PET-OMat-S (machine-learned potential) predicts that trigonal ordered In0.5Ga0.5Sb [P3m1] (remark: without LO-TO splitting) has a top optical phonon of 189 cm⁻¹.
PET-MAD-S 1.6 (machine-learned potential) gives rhombohedral MgPbSSe [R3m] (remark: without LO-TO splitting) a top optical phonon of 230 cm⁻¹.